NbSeTe in P3̄m1 by WC -> density of states within about 0.2 eV of the Fermi level 0.988 states/eV per atom
WTiO4 in Cmmm, +3% biaxial strain in the (010) plane by DFT (PBEsol) -> density of states within about 0.2 eV of the Fermi level 0.678 states/eV per atom, energy relative to the unstrained cell 34.59 meV/atom, mean in-plane stress, positive in tension 16.30 GPa
HfN₅Ti₄ in R3̄m, +2% biaxial strain in the (0001) plane, other dimensions held by DFT (PBE) -> density of states within about 0.2 eV of the Fermi level 0.429 states/eV per atom
GaS₄V in Cmmm by DFT (PBE) (remark: doubtful) -> density of states within about 0.2 eV of the Fermi level 0.377 states/eV per atom
Ag₂ClH₂P in Amm2, at 12 GPa by PBE+D3(BJ) -> density of states within about 0.2 eV of the Fermi level 0.064 states/eV per atom
C₂NbZr in P4/mmm, on the lattice of HfZrC2 by DFT (PBEsol) -> density of states within about 0.2 eV of the Fermi level 0.328 states/eV per atom
B2 MgSc in Pm-3m by WC -> density of states within about 0.2 eV of the Fermi level 1.238 states/eV per atom, mean Fermi velocity 3.185 10⁵ m/s, shear modulus (Hill average) 29.42 GPa, Young's modulus (Hill average) 74.06 GPa, elastic constant C11 65.75 GPa, elastic constant C12 43.81 GPa
Ni3AgBi in P-6m2 by DFT (PBE) -> density of states within about 0.2 eV of the Fermi level 0.774 states/eV per atom
HfNi₂Si₄Zr in Pm, -0.75% biaxial strain in the (001) plane by DFT-LDA -> density of states within about 0.2 eV of the Fermi level 0.268 states/eV per atom
Hf₃Pt in P6₃/mmc, at 10 GPa by DFT (PBEsol) -> density of states within about 0.2 eV of the Fermi level 0.934 states/eV per atom
Mo₂P₄TaV in Pmm2 by DFT (PBEsol) -> density of states within about 0.2 eV of the Fermi level 0.437 states/eV per atom
MnP-type nickel germanide by AM05 -> density of states within about 0.2 eV of the Fermi level 0.300 states/eV per atom
Se₄Te₂Ti₃ in P3̄m1 by DFT-LDA -> density of states within about 0.2 eV of the Fermi level 0.424 states/eV per atom
AuLi₂Sn in F4̄3m, +1.2% biaxial strain in the (111) plane by DFT (PBEsol) -> density of states within about 0.2 eV of the Fermi level 0.255 states/eV per atom, mean Fermi velocity 10.43 10⁵ m/s, energy relative to the unstrained cell 1.993 meV/atom, mean in-plane stress, positive in tension 1.798 GPa
Al₅CoW₂ in P4/mmm by LAK -> density of states within about 0.2 eV of the Fermi level 0.261 states/eV per atom, spin polarisation near the Fermi level -63.12 %, largest spin moment on one atom 1.840 μB
CsTiSSe in Pmm2 by DFT-LDA -> density of states within about 0.2 eV of the Fermi level 0.850 states/eV per atom, mean Fermi velocity 1.439 10⁵ m/s, spin polarisation near the Fermi level 55.79 %, largest spin moment on one atom 0.670 μB